DFT results

crystal	space group	method	magnetic moment per atom [μB per atom]
W<sub>3</sub>MoB<sub>4</sub>Se<sub>11</sub>S	No. 164	r2SCAN+rVV10	0.00
MoO(OH)	No. 11	r2SCAN+U	0.00
CaBi	P63/mmc	rev-vdW-DF2	0.00
SrFe<sub>2</sub>Si<sub>2</sub>	No. 139	r2SCAN	0.00
Hg<sub>2</sub>PoTe	No. 65	r2SCAN+rVV10	0.00
antimony nitride	No. 186	r2SCAN	0.00
Mg3Sb2	C2/m	r2SCAN	0.00
Ta2V3Al	P63/mmc	PBEsol	0.00
CsTi<sub>4</sub>Ge<sub>2</sub>Si<sub>2</sub>Te<sub>4</sub>	No. 65	r2SCAN	0.00
KB12N12(N3)	P1	r2SCAN+rVV10	0.00
TlAlTe2	I4/mcm	r2SCAN	0.00
scandium oxyiodide	No. 12	r2SCAN+rVV10	0.00